Calculations on tetragonal Pd$_5$Au$_4$Al$_4$ [I4/m] with DFT (r2SCAN) yield an ε″ (interband, 0.5 eV) of 81, an ε″ (interband, 0.75 eV) of 66, an ε″ (interband, 1 eV) of 46, an ε″ (interband, 1.25 eV) of 23, an ε″ (interband, 1.5 eV) of 16 and an ε″ (interband, 2 eV) of 13.
Calculations on beta-Ba$_2$TiO$_4$ with DFT (r2SCAN) yield a mean atoms-in-molecules (AIM) charge on Ba of 1.58 e, a mean atoms-in-molecules (AIM) charge on Ti of 2.14 e and a mean atoms-in-molecules (AIM) charge on O of -1.33 e.
With r2SCAN+rVV10 shifted to the HSE06 gap, we obtain for monoclinic La$_4$N$_2$SeS$_2$ [C2/m] a calculated blueshift of the absorption onset from the bandgap of 0.67 eV, a direct absorption onset at α = 10 μm⁻¹ of 3.35 eV, a direct contribution to the absorption coefficient at 589 nm of 0.69 per μm and a maximum theoretical PV efficiency for a 0.5-micrometer-thick absorber (direct absorption only) of 17.1 %.
With r2SCAN+rVV10, we obtain for rhombohedral Y$_2$SiTe [R-3m] a 450 nm reflectance of 33 %, a 550 nm reflectance of 35 %, a 633 nm reflectance of 39 % and a 650 nm reflectance of 39 %.
Calculations on trigonal RbSnAs [P3m1] with r2SCAN+rVV10 yield a m$_e$* of 0.13 mₑ.
Calculations on tetragonal ordered Mg$_{0.25}$Zn$_{0.75}$Au [P4/mmm] with DFT (r2SCAN) yield a compression modulus of 122 GPa.
Calculations on La4Ir2S [C2/m] with DFT (r2SCAN) yield an elastic modulus c$_{46}$ of 0.3 GPa.
Calculations on hexagonal Ti$_5$CuSb$_3$ [P6$_3$/mcm] with DFT (r2SCAN) yield a DOS at E$_F$ of 0.53 per eV per atom.
With DFT (r2SCAN), we obtain for Ca5Pt2Sn5 [C2/m] a Ca 3d projected DOS at the Fermi level (states/eV per Ca atom) of 0.35, a Pt 5d projected DOS at the Fermi level (states/eV per Pt atom) of 0.32, a Sn 5s projected DOS at the Fermi level (states/eV per Sn atom) of 0.037 and a Sn 5p projected DOS at the Fermi level (states/eV per Sn atom) of 0.64.
With DFT (r2SCAN), we obtain for orthorhombic Sr$_2$Ga$_3$Sn [Fmmm] an ε″ (interband, 0.5 eV) of 42, an ε″ (interband, 0.75 eV) of 10, an ε″ (interband, 1 eV) of 12, an ε″ (interband, 1.25 eV) of 12, an ε″ (interband, 1.5 eV) of 11 and an ε″ (interband, 2 eV) of 25.
Calculations on trigonal AgTa$_2$S$_4$ [P3m1] with r2SCAN+rVV10 yield a compression modulus of 69 GPa.
Calculations on natisite-type Na$_2$TiGeO$_5$ with r2SCAN shifted to the HSE06 gap yield an index of refraction at 589 nm for light polarized perpendicular to the c-axis of 1.77 and a RI at 589 nm (along c) of 1.81.